DFT results

an O vacancy near the interface of amorphous HfO2 on amorphous InGa3Zn2O8, 5.0 Å into the amorphous InGa3Zn2O8 from interface 2, at a site bonded to 2 Ga + 1 In by TASK (remark: one site in one model; a metastable level in HSE06; includes a wider rearrangement of the stack; the same calculation in HSE06 missed its lab check) => transition level above valence band of amorphous InGa3Zn2O8 (+1/0) 1.17 eV
aqueous-phase oxidation of the silicon–germanium bond in SiH₂(GeH₃)-GeH₃ (a model cluster for SiGe) using H₂O₂ as the oxidant along with NH₃, nonconcerted oxidation, 3 additional explicit H₂O, 1 M preformed etchant complex by ωB97M-V/SMD//B3LYP-D4 (remark: this method missed its lab check; ωB97M-V's barriers for Ge and SiGe are far above those from measured etch rates) => Gibbs energy barrier at 25 °C (largest rise from the reactants or any minimum reached first) 90.7 kJ/mol, log10 of the Eyring rate per bond in s⁻¹ (25 °C, 1 mol/L of preassociated etchant) -3.1
gaseous GeMe2I2, name: diiododimethylgermane by binary-encounter-Bethe (BEB) theory on Hartree-Fock orbitals with an ωB97M-V threshold (remark: not checked against measurements) => electron-impact ionization rate coefficient (Maxwellian electrons, kT = 2 eV) 8.8e-16 m³/s, electron-impact ionization rate coefficient (Maxwellian electrons, kT = 3 eV) 6.3e-15 m³/s, electron-impact ionization rate coefficient (Maxwellian electrons, kT = 5 eV) 3.6e-14 m³/s, electron-impact ionization rate coefficient (Maxwellian electrons, kT = 10 eV) 1.6e-13 m³/s
a-HfO₂ (6.7 OH/nm²), dimethylbis(methylcyclopentadienyl)hafnium adsorbed on a full inhibitor layer of aniline (bound by aniline + OH* → C6H6N* + H2O; 4.2 per nm²), less one molecule per cell,, 10 Pa gas pressure, 1.19 nm² cell by transition-state theory on ωB97M-V//r²SCAN+rVV10 (remark: not checked against measurements; one patch of a glass that a learned potential made; with estimated vibrations) => log10 of the equilibrium fractional coverage by the intact molecule, ignoring reactions (250 °C) -5.9
wurtzite-type ZnO with beryllium substituted on 25% of the cation sites, no applied stress, one SQS realization with cell contents Zn₃₆Be₁₂O₄₈, uniformly poled (one domain) by r2SCAN (remark: the same calculation in r2SCAN+rVV10 missed its lab check) => piezoelectric constant d31 -3.8 pm/V, piezoelectric constant d15 -7.8 pm/V
OH/H-terminated Si(100)-(2×1) (one of each per dimer, all OH on the same side of the dimer row), Ga atom (bonded to 3 C, and to O of the surface) of intact adsorbed GaEt3, surface coverage 0.85 nm⁻² by PBEsol ΔSCF on r²SCAN+rVV10 geometries (remark: its lab check passed, but had no case like this; its calibration, in a metal, may not carry over) => core-level Ga 2p3/2 binding energy (from the vacuum level of the adsorbate-free surface, calibrated to one measured line) 1120.52 eV
molybdenum disilicide (MoSi₂) (space group I4/mmm, No. 139), C11b, held at P = −2 GPa (hydrostatic tension) by r2SCAN => lattice constant a 3.213 Å, lattice constant c 7.838 Å; vs observed: MoSi2 (C11b, I4/mmm) at ambient pressure: a = 3.206, c = 7.845 Å
adsorbed SiH₄ on Mo(110) with preadsorbed F at 10.7 atoms/nm², simulation cell of 1.12 nm² in the surface plane by rev-vdW-DF2 (remark: the layer rearranges into a higher form than its reference, and a lower one may exist; an adsorbed state may be short-lived; it may split as it lands; the layer has a lower arrangement that the search missed) => net Bader charge on the adsorbate -0.34 e, work function change on adsorption 0.01 eV, highest harmonic wavenumber of the adsorbate 2151 cm-1